DFT-HSE06 run on La in place of Hf in a stack of (010) monoclinic HfO2 between (001) TiN electrodes, N = 9.4×10¹³ cm⁻², m-HfO2 site coordinated to 7 O, 10.6 Å from the electrode's outermost plane at interface 1 (remark: one site in one model; a hybrid's energy for a metal is a doubtful reference; not checked against measurements) finished: E_form at the electrode EF vs. dhcp La and hcp Hf = 0.68 eV